r2SCAN run on AlPtPa in F-43m, #216, (100)-oriented surface finished: work function = 3.80 eV
r2SCAN run on GaNiPr in P4/nmm, #129, (001)-oriented surface, no spin finished: work function = 2.30 eV
PBEsol run on AuNb2N in Cmcm, #63, (001)-oriented surface finished: work function = 4.12 eV
r2SCAN run on CaTi3VSiN3 in Cmcm, (010) surface finished: work function = 2.50 eV
r2SCAN run on NaBa2OsO6 in Fm-3m, (111) surface finished: work function = 2.48 eV
r2SCAN+rVV10 run on Nb2LiS4 in Pnnm, #58, (010)-oriented surface finished: work function = 3.62 eV
r2SCAN run on Ga4CoTiGe in P4/mmm, #123, (100)-oriented surface, no spin finished: work function = 4.44 eV
r2SCAN run on Pt2CsGe2 in Fmmm, #69, (001)-oriented surface finished: work function = 0.91 eV
r2SCAN run on Pd7Fe in I4/mmm, #139, (116)-oriented surface finished: work function = 4.91 eV
r2SCAN run on Ta9C2N7 in R-3m, #166, (10-14)-oriented surface finished: work function = 4.05 eV
r2SCAN run on Ni2ZnGa in Fm-3m, (211) surface, no spin finished: work function = 4.49 eV
r2SCAN run on AlNiGe in F-43m, #216, (100)-oriented surface, no spin finished: work function = 4.27 eV
r2SCAN run on MoScN2 in P63/mmc, #194, (10-10)-oriented surface finished: work function = 3.66 eV
r2SCAN run on TiTa2W3Re4 in R-3m, (11-23) surface finished: work function = 4.42 eV
r2SCAN run on LiIr3O6 in Pnnm, (101) surface finished: work function = 4.00 eV
r2SCAN run on ThFeGe2 in P21/m, (010) surface finished: work function = 3.93 eV
r2SCAN run on Ir2Ru2V in C2/c, #15, (51-2)-oriented surface finished: work function = 4.82 eV
r2SCAN+rVV10 run on LaCaSbO in P4/nmm, #129, (001)-oriented surface finished: work function = 3.60 eV
r2SCAN run on GaNi2Ca in Pmma, #51, (001)-oriented surface, no spin finished: work function = 3.26 eV
r2SCAN run on Ti4SiN2 in Cmcm, #63, (023)-oriented surface finished: work function = 3.56 eV
r2SCAN run on arsenopyrite-type CoSb2, (001)-oriented surface, no spin finished: work function = 4.75 eV
r2SCAN run on Zr2YN3 in P-3m1, #164, (10-13)-oriented surface finished: work function = 2.43 eV
r2SCAN run on In2PdY in Cmcm, #63, (041)-oriented surface finished: work function = 3.80 eV
r2SCAN run on MnFeSi in Pnma, (210) surface finished: work function = 4.75 eV